First-principles data

Crystal & Symmetry & Theory & Mean hole effective mass mh* [mₑ] \\
\hline
CaC2-III & C2/m & r2SCAN, averaged at 300 K, over all directions & 3.86 \\